Calculated properties

| Formula | Space group | System | Method | Remark | Result |
|---|---|---|---|---|---|
| cubic Mo3Cr | Pm-3n | neutral V_Cr defect, supercell size: 32 atoms, chemical potential limit: Mo-rich | HSE06 | doubtful: it includes the strain energy of another functional's geometry | formation enthalpy 4.00 eV |
| B2AsP | P-4m2 | - | HSE06 | - | absorption edge at α = 10 μm⁻¹ 4.269 eV; R(589 nm) 24.46 %; optical constant n at 589 nm 2.957; imaginary part of the refractive index at 589 nm 0.005; optical constant n at 193 nm 4.907; imaginary part of the refractive index at 193 nm 1.961 |
| BaRu2As2 | - | (101) surface slab, thickness t ≈ 8 Å (ordered-cell indices), Bi substitution at the outermost As sites | LDA | - | D(E) averaged from about 0.2 eV below to about 0.2 eV above EF 0.971 states/eV per atom |
| triclinic AuSbS2 | P-1 | neutral V_S defect (site 1 of 2), 32-atom supercell | r2SCAN+D3(BJ) | - | average outward displacement of the defect's nearest neighbors -0.284 Å; maximum change in position of a host atom 0.940 Å |
| monoclinic Ta2RuSi2 | C2/m | Zr_Ta defect (10-fold site), substituted fraction x = 1/12 | r2SCAN | - | D(E) averaged from about 0.4 eV below to about 0.4 eV above EF 0.443 states/eV per atom |
| rhombohedral Ga14CuTe19 | R3 | - | PBEsol | - | computed maximum gap around the Fermi energy 0.395 eV; computed gap between the highest occupied and lowest unoccupied levels 0.000 eV |
| L21 MnCo2Sn | - | Ta_Sn defect, substituted fraction x = 1/8 | SOGGA | doubtful: it includes the strain energy of another functional's geometry | energy of substitution -0.14 eV |
| rhombohedral BiRhF6 | R-3 | Pt_Rh defect, substituted fraction x = 1/4 | PBEsol | - | energy of substitution 2.01 eV |
| cubic Ca2PtPd | Fm-3m | Ni_Pd defect, substituted fraction x = 1/8 | r2SCAN | - | D(E) averaged from about 0.4 eV below to about 0.4 eV above EF 0.290 states/eV per atom |
| triclinic Ta2Sn3SSe9 | P1 | neutral V_Se defect (site 5 of 9), 30-atom host supercell, chemical potentials taken from the elemental phases | r2SCAN | doubtful: it includes the strain energy of another functional's geometry | formation enthalpy 1.49 eV |
| tetragonal ordered Mg0.5Cd0.25Zn0.25S | I-42m | Hg_Cd defect, substituted fraction x = 1/5 | PBEsol | - | energy of substitution 0.89 eV |
| trigonal Ga4NP2Sb | P3m1 | neutral Sb_N defect, 32-atom supercell | r2SCAN | doubtful: the result may have an error that comes from the set-up or the analysis | average outward displacement of the defect's nearest neighbors 0.483 Å |